Relaxed structures from a DFT study of C on Si's site near the interface of SiO2 on the polar faces of 4H-SiC

They can include metastable forms and reference structures, such as a clean host or a free molecule. Learned potentials proposed many of the starting structures, and made any amorphous part.

A periodic cell (C92H8O63Si119, charge -1, net moment 1 μB), relaxed in r2SCAN:
282
Lattice="11.0972 0 0 -0.4268 11.089 0 -0.8096 0.6209 25.9901" pbc="T T T"
C 4.055 4.619 0.536
C 4.926 1.635 0.673
C 1.884 2.39 0.749
C 9.965 3.081 0.723
C 9.207 6.084 0.742
C 6.131 6.85 0.718
C 3.173 7.636 0.671
C 8.299 9.033 0.666
C 10.855 0.16 0.783
C 7.951 0.986 0.783
C 7.027 3.886 0.775
C 0.212 8.331 0.834
C 5.311 9.809 0.794
C 2.317 10.573 0.777
C 1.043 5.351 0.899
Si 2.783 5.862 1.212
Si 6.606 2.165 1.349
Si 3.617 2.893 1.25
Si 0.568 3.6 1.276
Si 8.741 4.321 1.348
Si 5.738 5.114 1.301
Si 7.852 7.339 1.276
Si 7.052 10.3 1.277
Si 1.451 0.68 1.388
Si -0.198 6.609 1.405
Si 4.882 8.087 1.352
Si 1.91 8.842 1.381
Si 9.986 9.539 1.362
Si 4.04 11.042 1.368
Si 9.626 1.406 1.47
C 6.596 2.155 3.246
C 3.618 2.9 3.178
C 0.615 3.627 3.221
C 8.736 4.374 3.243
C 5.731 5.111 3.208
C 2.776 5.857 3.169
C 7.887 7.317 3.195
C 4.885 8.078 3.238
C 7.039 10.302 3.206
C 1.473 0.682 3.273
C 9.604 1.41 3.328
C -0.228 6.593 3.277
C 1.914 8.819 3.263
C 10.002 9.541 3.259
C 4.039 11.038 3.254
Si 5.312 3.388 3.847
Si 2.333 4.132 3.812
Si 7.445 5.601 3.839
Si 4.465 6.347 3.844
Si 6.604 8.57 3.831
Si 6.18 0.429 3.861
Si 3.187 1.183 3.863
Si 0.207 1.917 3.904
Si 8.303 2.647 3.878
Si 10.445 4.855 3.866
Si 1.498 7.081 3.854
Si 9.579 7.821 3.871
Si 3.616 9.313 3.882
Si 0.617 10.041 3.885
Si 8.729 10.771 3.889
C 2.338 4.129 5.737
C 7.443 5.604 5.745
C 4.458 6.349 5.75
C 6.595 8.565 5.742
C 6.171 0.421 5.763
C 3.185 1.176 5.772
C 0.201 1.91 5.793
C 8.295 2.643 5.771
C 5.311 3.386 5.755
C 10.443 4.858 5.761
C 1.489 7.08 5.756
C 9.581 7.816 5.768
C 3.611 9.309 5.779
C 0.62 10.038 5.785
C 8.725 10.766 5.782
Si 1.479 0.679 6.404
Si 9.578 1.407 6.382
Si 6.586 2.144 6.379
Si 3.61 2.898 6.39
Si 0.636 3.637 6.38
Si 8.728 4.37 6.368
Si 5.733 5.115 6.367
Si 2.76 5.848 6.384
Si -0.222 6.585 6.368
Si 7.866 7.331 6.365
Si 4.889 8.071 6.381
Si 1.905 8.805 6.395
Si 10.007 9.54 6.398
Si 7.018 10.282 6.395
Si 4.039 11.032 6.399
C 7.859 7.336 8.249
C 1.473 0.677 8.302
C 9.573 1.398 8.264
C 6.578 2.132 8.271
C 3.608 2.892 8.297
C 0.638 3.635 8.267
C 8.727 4.364 8.256
C 5.725 5.116 8.257
C 2.755 5.847 8.29
C -0.219 6.588 8.254
C 4.885 8.07 8.281
C 1.902 8.803 8.291
C 10.006 9.541 8.291
C 7.011 10.284 8.296
C 4.031 11.027 8.301
Si 6.99 3.863 8.848
Si 9.157 6.118 8.837
Si 7.87 0.922 8.923
Si 4.878 1.658 8.949
Si 1.904 2.408 8.932
Si 10.033 3.113 8.858
Si 4.029 4.614 8.927
Si 1.047 5.352 8.917
Si 6.161 6.835 8.9
Si 3.184 7.571 8.926
Si 0.191 8.306 8.909
Si 8.291 9.05 8.912
Si 5.305 9.79 8.934
Si 2.326 10.529 8.925
Si -0.67 11.272 8.915
C 10.041 3.098 10.726
C 6.976 3.851 10.704
C 9.153 6.121 10.691
C 7.869 0.925 10.841
C 1.898 2.413 10.845
C 4.029 4.612 10.841
C 1.042 5.346 10.834
C 6.158 6.832 10.802
C 3.184 7.57 10.838
C 0.184 8.299 10.806
C 8.286 9.048 10.813
C 5.301 9.787 10.844
C 2.317 10.528 10.818
C -0.678 11.277 10.813
C 4.871 1.654 10.884
Si 8.723 4.357 11.122
Si 1.462 0.678 11.425
Si 5.762 5.095 11.408
Si -0.267 6.564 11.413
Si 7.873 7.301 11.406
Si 1.887 8.802 11.434
Si 10.003 9.546 11.413
Si 9.577 1.427 11.468
Si 6.596 2.166 11.468
Si 3.59 2.904 11.517
Si 0.593 3.624 11.47
Si 2.754 5.846 11.471
Si 4.892 8.062 11.481
Si 7.011 10.282 11.46
Si 4.011 11.001 11.495
C 8.725 4.338 12.848
C 1.462 0.677 13.285
C 5.802 5.08 13.293
C -0.298 6.534 13.318
C 7.888 7.271 13.306
C 1.865 8.797 13.312
C 10.002 9.558 13.286
C 6.606 2.176 13.406
C 0.55 3.625 13.427
C 2.768 5.858 13.381
C 4.905 8.053 13.428
C 7.007 10.279 13.354
C 4.003 10.98 13.421
C 9.569 1.45 13.454
C 3.567 2.92 13.487
Si 7.623 5.438 13.823
Si 8.342 2.878 13.907
Si 10.182 4.793 13.874
Si 4.538 6.297 13.947
Si 1.407 7.074 13.917
Si 9.583 7.815 13.87
Si 0.603 10.045 13.905
Si 6.151 0.427 13.988
Si 3.146 1.145 13.988
Si 0.21 1.873 14.013
Si 5.333 3.412 13.986
Si 6.648 8.525 13.987
Si 8.715 10.774 13.96
Si 2.227 4.195 14.066
Si 3.542 9.214 14.055
C 8.706 4.407 15.175
H 1.245 7.152 15.364
O 9.525 7.941 15.503
O 6.021 0.428 15.604
O 2.932 1.02 15.621
O 5.494 3.622 15.619
O 4.764 6.157 15.579
O 6.972 8.555 15.622
O 0.648 10.208 15.552
O 8.719 10.507 15.595
O 0.408 1.659 15.676
O 1.952 4.48 15.682
O 3.309 8.933 15.674
Si 1.503 0.54 16.248
Si 8.469 8.995 16.164
H 8.686 4.446 16.262
Si 5.152 4.905 16.548
H 10.343 1.752 17.115
Si 2.359 5.119 17.127
O 2.416 6.736 17.117
Si 3.051 8.234 17.134
Si 6.167 0.741 17.17
O 7.393 1.775 17.337
O 3.839 4.544 17.419
O 6.228 5.28 17.685
O 8.732 8.917 17.732
O 4.823 1.446 17.758
O 4.508 8.167 17.818
O 1.174 11.485 17.85
O 6.031 10.395 17.882
O 9.957 1.497 17.963
O 2.049 9.091 18.074
Si 8.549 2.111 18.422
O 1.459 4.581 18.358
O 8.662 3.731 18.577
O 8.897 6.425 18.721
Si 5.542 9.061 18.67
Si 8.357 7.937 18.964
Si 1.43 10.301 18.96
O 6.747 8.062 19.075
Si 4.491 2.205 19.162
O 2.929 2.601 19.304
Si 5.826 5.027 19.282
O 5.431 3.471 19.417
Si 8.641 5.035 19.542
Si 1.806 3.692 19.692
H 4.765 5.919 19.739
O 0.024 9.967 19.676
O 8.098 1.368 19.783
O 4.812 9.551 20.009
O 0.445 2.985 20.204
O 7.161 5.225 20.167
O 2.454 10.648 20.181
O 4.907 1.149 20.296
O 9.043 8.494 20.303
O 9.726 4.822 20.709
Si 4.002 10.758 20.7
Si 10.052 9.632 20.845
O 2.341 4.635 20.929
Si 8.587 1.083 21.3
Si -0.604 3.534 21.346
O 9.174 10.897 21.31
O 9.47 2.37 21.726
O 0.888 6.594 21.864
O -0.263 8.973 22.113
O 7.254 0.845 22.187
Si 1.546 5.152 22.258
O 4.408 10.666 22.252
O 0.341 4.096 22.548
Si 0.167 7.626 22.859
Si 5.591 11.407 23.119
O 9.968 6.756 23.507
O 2.418 5.411 23.594
O 5.235 1.435 23.965
O 7.954 4.212 23.972
O 1.121 7.859 24.134
O 4.111 3.654 24.226
O 6.14 10.382 24.204
O 4.973 5.976 24.315
O 6.651 8.089 24.348
O 3.892 8.195 24.284
O 2.283 10.094 24.337
O 8.536 10.771 24.315
O 2.626 1.567 24.382
O 9.823 2.246 24.376
C 9.175 7.258 24.414
O 8.957 8.49 24.39
O -0.05 11.321 24.364
Si 3.636 5.113 24.64
Si 4.084 2.167 24.786
Si 5.256 7.481 24.839
Si 2.419 8.565 24.82
Si 7.469 9.562 24.757
Si 10.016 0.738 24.899
Si 8.562 3.177 24.924
Si 1.451 11.334 24.921
O 8.754 6.414 25.289
O 7.467 1.923 25.391
H 1.021 2.977 25.642
H 6.296 4.491 25.664
H -0.561 8.974 25.735
H 4.494 10.429 25.689

A periodic cell (C92H8O63Si119, charge +2), relaxed in HSE06:
282
Lattice="11.0972 0 0 -0.4268 11.089 0 -0.8096 0.6209 25.9901" pbc="T T T"
O 0.84 4.68 0.04
C 4.078 4.652 0.52
C 4.941 1.651 0.642
C 7.939 1.063 0.733
C 1.93 2.327 0.733
C 9.231 6.045 0.733
C 6.156 6.883 0.691
C 3.2 7.685 0.658
C 8.279 9.06 0.685
C 2.331 10.564 0.734
C 10.841 0.165 0.752
C 9.965 3.03 0.811
C 7.04 3.907 0.774
C 1.147 5.668 0.784
C 0.188 8.384 0.795
C 5.311 9.848 0.772
Si 3.65 2.907 1.247
Si 0.572 3.378 1.3
Si 5.759 5.149 1.31
Si 2.942 5.948 1.277
Si 7.856 7.35 1.306
Si 4.909 8.135 1.349
Si 7.028 10.348 1.274
Si 1.474 0.634 1.383
Si 6.587 2.194 1.368
Si 8.734 4.325 1.392
Si 1.913 8.862 1.371
Si 9.969 9.565 1.377
Si 4.04 11.067 1.361
Si 9.598 1.347 1.519
Si -0.261 6.733 1.459
C 0.644 3.682 3.146
C 1.478 0.692 3.248
C 6.6 2.18 3.237
C 3.634 2.922 3.154
C 8.746 4.395 3.24
C 5.744 5.14 3.196
C 2.795 5.889 3.166
C 7.899 7.338 3.191
C 4.898 8.105 3.218
C 1.917 8.841 3.238
C 10.005 9.562 3.249
C 7.045 10.344 3.181
C 4.042 11.062 3.232
C 9.605 1.418 3.332
C -0.215 6.623 3.282
Si 2.369 4.156 3.81
Si 6.611 8.601 3.832
Si 6.177 0.455 3.868
Si 3.197 1.202 3.862
Si 0.22 1.924 3.895
Si 8.301 2.663 3.894
Si 5.321 3.414 3.855
Si 10.452 4.883 3.865
Si 7.451 5.627 3.856
Si 4.492 6.38 3.861
Si 1.517 7.117 3.868
Si 9.581 7.851 3.896
Si 3.624 9.339 3.879
Si 0.623 10.057 3.894
Si 8.73 10.78 3.913
C 6.179 0.439 5.747
C 3.194 1.195 5.75
C 5.321 3.405 5.739
C 2.349 4.149 5.708
C 10.459 4.873 5.734
C 7.455 5.622 5.733
C 4.472 6.37 5.737
C 1.503 7.099 5.742
C 6.606 8.588 5.722
C 0.214 1.935 5.76
C 8.304 2.66 5.758
C 9.592 7.834 5.761
C 3.619 9.327 5.758
C 0.628 10.056 5.771
C 8.733 10.78 5.776
Si 1.492 0.696 6.401
Si 9.588 1.424 6.381
Si 6.593 2.159 6.382
Si 3.62 2.914 6.388
Si 0.652 3.657 6.376
Si 8.74 4.386 6.369
Si 5.744 5.133 6.371
Si 2.774 5.866 6.385
Si -0.207 6.602 6.369
Si 7.873 7.351 6.368
Si 4.9 8.094 6.382
Si 1.918 8.825 6.398
Si 10.018 9.558 6.408
Si 7.024 10.301 6.402
Si 4.047 11.049 6.399
C 9.587 1.411 8.243
C 0.653 3.648 8.243
C 8.742 4.377 8.235
C 5.736 5.13 8.24
C -0.205 6.598 8.233
C 7.869 7.351 8.231
C 1.484 0.692 8.28
C 6.589 2.144 8.252
C 3.62 2.905 8.276
C 2.768 5.858 8.27
C 4.897 8.085 8.263
C 1.915 8.816 8.274
C 10.018 9.554 8.277
C 7.02 10.298 8.281
C 4.042 11.041 8.282
Si 10.049 3.124 8.847
Si 7.001 3.875 8.836
Si 9.17 6.132 8.824
Si 7.883 0.936 8.917
Si 4.889 1.67 8.944
Si 1.917 2.42 8.926
Si 4.042 4.624 8.921
Si 1.06 5.363 8.911
Si 6.172 6.849 8.894
Si 3.197 7.583 8.919
Si 0.205 8.317 8.902
Si 8.302 9.064 8.907
Si 5.315 9.803 8.93
Si 2.337 10.543 8.918
Si -0.657 11.285 8.909
C 10.058 3.104 10.7
C 6.989 3.858 10.679
C 9.167 6.131 10.664
C 7.884 0.934 10.819
C 1.912 2.42 10.825
C 4.043 4.617 10.82
C 1.057 5.351 10.811
C 6.169 6.841 10.781
C 3.198 7.577 10.816
C 0.198 8.305 10.783
C 8.298 9.056 10.791
C 5.312 9.796 10.826
C 2.33 10.536 10.798
C -0.664 11.286 10.793
C 4.884 1.661 10.864
Si 8.738 4.364 11.092
Si 1.475 0.685 11.413
Si 5.776 5.102 11.39
Si -0.253 6.569 11.395
Si 7.886 7.308 11.388
Si 1.901 8.808 11.418
Si 10.016 9.552 11.394
Si 7.024 10.29 11.443
Si 9.591 1.436 11.457
Si 6.611 2.174 11.452
Si 3.604 2.908 11.507
Si 0.607 3.63 11.459
Si 2.769 5.852 11.455
Si 4.904 8.07 11.47
Si 4.022 11.009 11.487
C 8.742 4.34 12.812
C 1.476 0.679 13.268
C 5.82 5.083 13.266
C -0.283 6.533 13.287
C 7.903 7.271 13.276
C 1.879 8.797 13.288
C 10.015 9.56 13.257
C 7.021 10.283 13.327
C 9.583 1.454 13.428
C 6.622 2.179 13.379
C 0.564 3.625 13.407
C 2.786 5.859 13.355
C 4.92 8.057 13.407
C 4.015 10.982 13.407
C 3.582 2.919 13.467
Si 10.196 4.794 13.842
Si 7.641 5.439 13.789
Si 9.598 7.814 13.838
Si 8.358 2.884 13.873
Si 4.557 6.298 13.925
Si 1.421 7.072 13.89
Si 0.616 10.043 13.88
Si 8.73 10.774 13.932
Si 6.167 0.43 13.964
Si 3.155 1.143 13.983
Si 0.224 1.871 13.999
Si 5.351 3.415 13.961
Si 2.247 4.195 14.038
Si 6.666 8.527 13.96
Si 3.553 9.214 14.039
C 8.722 4.41 15.129
H 1.256 7.142 15.336
O 9.546 7.937 15.467
O 0.655 10.193 15.524
O 6.05 0.436 15.579
O 2.928 1.004 15.615
O 5.516 3.625 15.59
O 4.794 6.154 15.553
O 6.997 8.554 15.588
O 8.738 10.502 15.562
O 0.415 1.639 15.66
O 1.988 4.468 15.653
O 3.312 8.931 15.656
Si 8.494 8.99 16.123
Si 1.501 0.512 16.237
H 8.706 4.45 16.214
Si 5.182 4.905 16.52
Si 6.199 0.728 17.143
H 10.385 1.737 17.065
Si 2.395 5.117 17.085
O 2.429 6.728 17.076
Si 3.049 8.226 17.109
O 7.428 1.754 17.329
O 3.874 4.557 17.404
O 6.263 5.26 17.663
O 8.759 8.902 17.693
O 4.868 1.438 17.751
O 4.495 8.179 17.813
O 1.139 11.418 17.848
O 10.008 1.507 17.924
O 6.048 10.383 17.857
O 2.033 9.044 18.074
O 1.5 4.575 18.323
Si 8.599 2.101 18.376
O 8.705 3.717 18.558
Si 5.563 9.047 18.633
O 8.94 6.419 18.715
Si 8.367 7.926 18.911
O 6.76 8.03 19.014
Si 1.441 10.252 18.964
Si 4.543 2.2 19.144
O 2.982 2.592 19.294
Si 5.862 5.018 19.251
O 5.47 3.465 19.425
Si 8.675 5.024 19.506
Si 1.865 3.69 19.635
H 4.814 5.915 19.732
O 8.187 1.352 19.758
O 0.111 9.877 19.827
O 4.888 9.542 20.008
O 2.51 10.629 20.144
O 0.51 2.973 20.162
O 7.202 5.203 20.151
O 4.952 1.148 20.295
O 9.006 8.503 20.271
O 9.75 4.794 20.7
Si 4.049 10.745 20.65
O 2.377 4.648 20.887
Si 10.037 9.56 20.886
Si 8.667 1.072 21.256
Si -0.533 3.514 21.277
O 9.227 10.875 21.361
O 9.535 2.366 21.726
O 0.876 6.571 21.895
O 7.341 0.877 22.191
Si 1.595 5.137 22.21
O 4.463 10.671 22.226
O -0.505 8.8 22.259
O 0.397 4.069 22.516
Si 0.074 7.48 22.925
Si 5.593 11.515 23.022
O 2.478 5.45 23.544
O 9.89 6.389 23.453
O 5.261 1.6 23.811
O 1.015 7.745 24.226
O 2.688 1.526 24.349
O 9.704 2.178 24.329
O 4.126 3.709 24.255
O 8.692 4.714 24.288
O 5.057 6.019 24.302
O 3.872 8.181 24.284
O 6.698 8.238 24.329
O 2.174 10.019 24.266
O 8.665 10.488 24.34
O 6.101 10.63 24.278
O -0.039 11.4 24.323
C 9.139 5.929 24.37
Si 3.672 5.18 24.607
Si 4.111 2.2 24.74
Si 5.286 7.542 24.814
Si 2.368 8.516 24.792
Si 7.293 9.725 24.825
Si 10.017 0.651 24.873
Si 1.469 11.32 24.875
Si 8.718 3.18 25.11
O 7.398 2.186 25.344
O 8.782 6.78 25.27
H 1.063 2.932 25.628
H 6.226 4.518 25.67
H -0.638 8.96 25.693
H 4.472 10.467 25.669

A periodic cell (C92H8O63Si119, charge +1, net moment 1 μB), relaxed in HSE06:
282
Lattice="11.0972 0 0 -0.4268 11.089 0 -0.8096 0.6209 25.9901" pbc="T T T"
C 4.061 4.63 0.513
C 3.195 7.634 0.635
C 4.939 1.63 0.655
C 1.892 2.384 0.745
C 9.993 3.041 0.717
C 6.177 6.844 0.716
C 8.285 9.03 0.714
C 10.863 0.106 0.762
C 7.948 0.975 0.8
C 7.036 3.873 0.768
C 0.963 5.359 0.758
C 9.269 6.062 0.792
C 0.204 8.294 0.833
C 5.319 9.806 0.807
C 2.328 10.57 0.774
Si 3.634 2.893 1.245
Si 2.786 5.868 1.188
Si 0.599 3.574 1.327
Si 8.743 4.303 1.346
Si 5.745 5.113 1.304
Si 7.875 7.319 1.334
Si 7.034 10.291 1.339
Si 1.467 0.665 1.391
Si 6.599 2.158 1.367
Si 4.902 8.078 1.357
Si 1.922 8.832 1.365
Si 9.989 9.504 1.399
Si 4.049 11.041 1.379
Si 9.629 1.329 1.499
Si -0.199 6.619 1.527
C 2.761 5.848 3.125
C 6.602 2.147 3.243
C 3.627 2.897 3.162
C 0.62 3.623 3.215
C 8.749 4.361 3.226
C 5.737 5.105 3.196
C 7.899 7.309 3.218
C 4.893 8.067 3.23
C 1.921 8.809 3.243
C 7.044 10.297 3.228
C 1.477 0.673 3.262
C 9.617 1.399 3.325
C -0.212 6.583 3.334
C 10.01 9.525 3.269
C 4.047 11.035 3.251
Si 2.348 4.126 3.813
Si 7.449 5.589 3.849
Si 4.463 6.337 3.834
Si 6.179 0.425 3.88
Si 3.195 1.178 3.865
Si 0.224 1.905 3.914
Si 8.306 2.639 3.884
Si 5.317 3.383 3.851
Si 10.448 4.841 3.892
Si 1.519 7.08 3.875
Si 9.584 7.814 3.913
Si 6.606 8.559 3.853
Si 3.623 9.308 3.881
Si 0.631 10.032 3.892
Si 8.737 10.753 3.913
C 5.319 3.38 5.742
C 2.346 4.126 5.721
C 7.452 5.594 5.736
C 4.462 6.341 5.728
C 6.602 8.559 5.741
C 6.178 0.417 5.761
C 3.192 1.173 5.759
C 0.211 1.905 5.783
C 8.305 2.636 5.76
C 10.45 4.848 5.762
C 1.505 7.076 5.755
C 9.59 7.812 5.779
C 3.619 9.304 5.765
C 0.631 10.032 5.777
C 8.735 10.761 5.782
Si 1.49 0.673 6.406
Si 9.588 1.402 6.386
Si 6.593 2.139 6.381
Si 3.618 2.894 6.388
Si 0.648 3.631 6.383
Si 8.735 4.361 6.374
Si 5.738 5.11 6.363
Si 2.771 5.842 6.388
Si -0.208 6.579 6.375
Si 7.872 7.324 6.373
Si 4.894 8.065 6.38
Si 1.918 8.802 6.4
Si 10.02 9.536 6.409
Si 7.024 10.277 6.402
Si 4.045 11.027 6.4
C 8.738 4.36 8.245
C 5.733 5.114 8.239
C -0.205 6.583 8.244
C 7.868 7.333 8.239
C 1.484 0.675 8.289
C 9.584 1.396 8.252
C 6.588 2.129 8.257
C 3.619 2.889 8.28
C 0.651 3.632 8.254
C 2.766 5.842 8.277
C 4.893 8.065 8.266
C 1.913 8.8 8.281
C 10.017 9.539 8.284
C 7.021 10.281 8.286
C 4.04 11.024 8.287
Si 10.046 3.109 8.85
Si 6.998 3.86 8.837
Si 9.169 6.117 8.828
Si 7.88 0.921 8.917
Si 4.888 1.656 8.942
Si 1.916 2.405 8.926
Si 4.04 4.61 8.92
Si 1.059 5.348 8.914
Si 6.17 6.833 8.893
Si 3.195 7.568 8.92
Si 0.203 8.303 8.904
Si 8.302 9.048 8.908
Si 5.314 9.786 8.926
Si 2.337 10.527 8.919
Si -0.659 11.271 8.91
C 10.056 3.096 10.706
C 6.986 3.851 10.682
C 9.166 6.123 10.671
C 7.881 0.926 10.822
C 1.911 2.413 10.826
C 4.042 4.612 10.821
C 1.055 5.345 10.816
C 6.169 6.832 10.784
C 3.196 7.57 10.819
C 0.196 8.297 10.788
C 8.298 9.048 10.796
C 5.312 9.787 10.825
C 2.33 10.528 10.801
C -0.666 11.278 10.796
C 4.883 1.654 10.865
Si 8.736 4.357 11.093
Si 1.474 0.679 11.408
Si 5.775 5.095 11.39
Si -0.255 6.563 11.398
Si 7.885 7.301 11.389
Si 1.899 8.802 11.418
Si 10.016 9.545 11.395
Si 7.022 10.283 11.442
Si 9.589 1.429 11.454
Si 6.609 2.167 11.451
Si 3.603 2.904 11.501
Si 0.606 3.624 11.457
Si 2.768 5.845 11.454
Si 4.904 8.062 11.466
Si 4.024 11.001 11.481
C 8.74 4.34 12.814
C 1.475 0.681 13.261
C 5.819 5.083 13.267
C -0.284 6.533 13.295
C 7.902 7.27 13.281
C 1.878 8.798 13.288
C 10.016 9.56 13.261
C 7.019 10.283 13.329
C 9.582 1.454 13.425
C 6.621 2.18 13.379
C 0.564 3.628 13.405
C 2.785 5.86 13.356
C 4.92 8.056 13.405
C 4.018 10.982 13.4
C 3.582 2.924 13.459
Si 10.194 4.794 13.843
Si 7.639 5.437 13.791
Si 9.597 7.816 13.844
Si 8.356 2.883 13.872
Si 4.555 6.299 13.921
Si 1.422 7.073 13.892
Si 0.617 10.048 13.879
Si 8.729 10.777 13.928
Si 6.167 0.434 13.966
Si 3.159 1.15 13.96
Si 0.223 1.875 13.989
Si 5.348 3.417 13.959
Si 2.244 4.199 14.041
Si 6.665 8.528 13.96
Si 3.554 9.216 14.03
C 8.721 4.407 15.13
H 1.261 7.146 15.338
O 4.785 6.159 15.55
O 9.541 7.946 15.473
O 0.667 10.216 15.523
O 6.046 0.459 15.581
O 2.945 1.031 15.589
O 0.418 1.659 15.648
O 5.507 3.629 15.589
O 6.993 8.564 15.589
O 3.317 8.939 15.646
O 8.737 10.514 15.557
O 1.98 4.487 15.656
Si 8.489 9.005 16.122
Si 1.52 0.547 16.21
H 8.704 4.448 16.216
Si 5.171 4.91 16.518
Si 6.19 0.769 17.145
H 10.372 1.762 17.087
Si 2.385 5.136 17.092
O 2.432 6.75 17.087
Si 3.06 8.246 17.103
O 7.419 1.797 17.326
O 3.862 4.565 17.401
O 4.857 1.482 17.748
O 6.25 5.273 17.659
O 8.748 8.945 17.692
O 4.513 8.197 17.793
O 1.203 11.497 17.813
O 9.989 1.55 17.947
O 6.038 10.426 17.862
O 2.056 9.095 18.052
O 1.49 4.602 18.332
Si 8.58 2.159 18.386
O 8.697 3.776 18.549
Si 5.556 9.083 18.631
O 8.924 6.481 18.723
Si 8.367 7.99 18.93
Si 1.456 10.319 18.919
O 6.76 8.089 19.037
Si 4.517 2.233 19.146
O 2.955 2.619 19.301
Si 5.843 5.048 19.25
O 5.442 3.499 19.435
Si 8.659 5.081 19.506
Si 1.842 3.722 19.656
H 4.794 5.952 19.713
O 0.05 10.017 19.653
O 8.14 1.436 19.77
O 4.843 9.564 19.985
O 7.182 5.243 20.141
O 2.481 10.654 20.15
O 0.479 3.027 20.19
O 4.925 1.171 20.286
O 9.026 8.593 20.268
O 9.742 4.875 20.687
Si 4.028 10.77 20.652
Si 10.062 9.701 20.795
O 2.369 4.668 20.902
Si 8.635 1.157 21.27
Si -0.567 3.598 21.298
O 9.229 10.982 21.317
O 9.478 2.467 21.73
O 0.921 6.64 21.836
O -0.267 9.024 22.072
O 7.321 0.92 22.21
Si 1.588 5.197 22.218
O 4.471 10.678 22.21
O 0.358 4.168 22.526
Si 0.271 7.726 22.801
Si 5.595 11.492 23.052
O 2.475 5.466 23.551
O 10.002 7.029 23.572
O 5.22 1.523 23.875
O 1.27 8.006 24.014
O 4.142 3.699 24.234
O 8.348 4.305 24.229
O 6.149 10.559 24.241
O 9.724 1.961 24.289
O 5.043 6.003 24.31
O 4.02 8.254 24.291
O 2.604 1.627 24.39
O 6.761 8.172 24.36
O 2.464 10.184 24.381
O 8.733 10.321 24.358
O 0.021 11.21 24.353
Si 3.669 5.162 24.613
Si 4.081 2.203 24.761
C 9.915 6.608 24.774
Si 5.352 7.5 24.842
Si 2.539 8.632 24.794
Si 7.32 9.656 24.845
Si 1.516 11.348 24.927
Si 9.645 11.583 24.89
Si 8.669 2.949 25.021
O -0.128 6.073 25.286
O 8.774 6.794 25.329
O 7.435 1.899 25.397
H 1.028 2.982 25.639
H 6.252 4.477 25.663
H -0.621 8.895 25.729
H 4.513 10.449 25.705
